formula & symmetry & system & functional & remark & result \\
\hline
the gas-phase protolysis Ga(CH3)2(OH) + H2O → Ga(CH3)(OH)2 + CH4 & - & - & PW6B95-D3(BJ)//ωB97X-D3(BJ) & the same calculation in ωB97M-V missed its lab check on activation energies & activation enthalpy at 298 K relative to the separated reactants on the singlet surface 55.9 kJ/mol \\
H/Si(111) at a coverage of one H on every top-layer Si atom & - & etch step (*Si)3Si(CH3) + HF(g) → (*Si)2SiF(CH3) + *SiH (HF breaking the Si-Si back bond), in-plane cell area of 1.15 nm² & r²SCAN+rVV10 & - & Si-F distance at the transition state (a bond that the reaction forms) 2.09 Å; Si-H distance at the transition state (a bond that the reaction forms) 1.66 Å; scissile F–H bond length in the transition structure 1.38 Å; TS bond distance of the Si–Si bond cleaved in the reaction 2.72 Å; lower bound on the imaginary frequency of the transition state 737 1/cm \\
cleavage of the Al–O bond by aqueous HF$_2$⁻ in the AlF$_2$(H$_2$O)-OAl(OH)$_2$(H$_2$O) cluster model of Al$_2$O$_3$ & - & 3 additional explicit H₂O, etchant at 1 mol L⁻¹, path starting with binding of the new group at the metal center & PBE0-D3(BJ)/SMD//B3LYP-D4 & this method missed its lab check; the change with temperature is unreliable; the metal has fewer neighbors than in many solids, so may react far more easily than its film; the metal may hold too few waters; ωB97M-V's barriers on metals are below measured ones; forms with a further bridge, which can be much lower, were left out & base-10 logarithm of the per-bond Eyring rate in s⁻¹ at 80 °C and an etchant concentration of 1 mol L⁻¹ 8.0 \\
β-gallium oxide & #12 & Be$_\text{Ga}$–v$_\text{O}$, charge 0, spin 1/2, on the Ga site with 4 O at a mean 1.84 Å and the O site with 3 Ga at a mean 1.91 Å, about Cs symmetry, nucleus: O with 4 Ga at 1.87 to 2.11 Å, 2.01 Å from the atom with the most spin, mean of 2 alike & PBEsol on HSE06 geometries & this charge is never the stable one & ¹⁷O isotropic hyperfine coupling constant -50.4 MHz; ¹⁷O dipolar hyperfine coupling T (A∥ = a$_{iso}$ + 2T) -3.84 MHz; oxygen-17 quadrupole coupling constant (QCC) -2.03 MHz; net spin within the atom's Voronoi cell 0.037 electrons \\